compound; case; theory; remark; net per-cycle Pt growth at 100 °C [atoms/nm²]; net per-cycle Si growth at 100 °C [atoms/nm²]
thermal ALD recipe for PtSi (pulse order: PtF₆, SiH₃CH₃) on PtSi(011) with Si surface termination (b < a < c cell); doses: 10 Pa for 2 s then 100 Pa for 10 s, with 5 s purges; a mean-field microkinetic model on rev-vdW-DF2 (worse than guessing on published processes); "this model missed its lab check; some by-products' volatility is assumed; saturation is unsure, as dense layers rebuild the surface; by-products leave only because the model's crowding weakens their binding; self-limited growth, off the film's composition; not yet steady"; 0.54; 0.00